DFT results

Within WC, RuPb2 (P4/mmm) is found to have an average DOS within approximately ±0.2 eV of the Fermi level of 0.603 states/eV per atom and a mean Fermi speed of 4.045 10⁵ m/s.

Within DFT (r2SCAN), CsAuS (Cmcm) is found to have a formation enthalpy of -0.9 eV/atom.

Nb3Cu (Cmmm) (on the lattice of V3Cu) was studied in DFT (PBEsol), where its polycrystalline transverse sound velocity equals 3.454 km s⁻¹ and its elastic Debye temperature θ_D equals 498.9 K.

BaCuSb (P6_3/mmc) (+1.5% (10-10) biaxial strain) was studied in DFT (PBEsol), where its mean atomic volume equals 29 Å^3/atom.

HfPdAuAl (F-43m) was studied in DFT (r2SCAN), where its formation enthalpy equals -0.7 eV/atom.

C16H24Br4CuN2 (C2) (same cell size and shape as C16H24Cl4CuN2) was studied in rVV10, where its hole conductivity effective mass (directional harmonic mean) equals 4.347 m_0 and its largest local magnetic moment (spin contribution) equals 0.424 Bohr magnetons.

Within optB88-vdW, MnNi6Ga (P-6m2) is found to have an average DOS within approximately ±0.2 eV of the Fermi level of 1.112 states/eV per atom, a spin polarization ratio near the Fermi energy of -31.22 % and a largest local magnetic moment (spin contribution) of 3.226 Bohr magnetons.

Within SevenNet-0 (machine-learned potential), CsHI2 (I4/mcm) is found to have a formation enthalpy of -0.9 eV/atom.